First-principles data

Calculations on In3Ga2P4Sb in R3m, rhombohedral ((0001)-plane biaxial strain: +1.6%) with hybrid DFT (HSE06) yield a volume of 25.8 Å³/atom. Calculations on 1T-PdTe2 with hybrid DFT (HSE06) (remark: without LO-TO splitting) yield a highest zone-center phonon of 188 cm-1. With DFT (r2SCAN), we obtain for Na3BiS4 in I-43m a formation energy of -0.79 eV/atom. Calculations on Sr2OS in R-3m, rhombohedral (using the Ba2OS cell parameters) with DFT (LDA) yield a calculated band gap of 2.03 eV. With PET-OMat-S (machine-learned potential), we obtain for W2GaSi3 in P4mm a volume of 14.1 Å³/atom. With hybrid DFT (HSE06), we obtain for NbFeNiIn in Imm2, orthorhombic a density of states within about 0.4 eV of the Fermi level of 0.411 states/eV per atom, a spin polarisation near the Fermi level of -36.39 % and a largest spin moment on one atom of 2.837 μB. With SevenNet-0+D3(BJ) (machine-learned potential), we obtain for K2TiF4Cl2 in C2/m a volume of 19.2 Å³/atom. Calculations on NiPtAg2O4 in P2/m (+1.5% uniaxial strain along [010]) with hybrid DFT (HSE06) (remark: without LO-TO splitting) yield a highest zone-center phonon of 732 cm-1. With DD-r2SCANH, we obtain for ScInAl2N4 in P-4m2, tetragonal (under 5 GPa pressure) a calculated band gap of 3.67 eV. With AM05, we obtain for HfTiMoNi in F-43m, cubic a density of states within about 0.2 eV of the Fermi level of 0.523 states/eV per atom and a mean Fermi velocity of 3.438 10⁵ m/s. With PBEsol+DMFT, we obtain for Ni2CuAl in P4/mmm, tetragonal a largest lasting moment of a d shell in the paramagnet of 0.024 μB, a largest instantaneous moment of a d shell of 0.961 μB and a mass enhancement of the quasiparticles of 1.228. With DFT-PBEsol, we obtain for PbZn4Te5 in Imm2, orthorhombic (using the HgZn4Te5 cell parameters) a calculated band gap of 0.91 eV.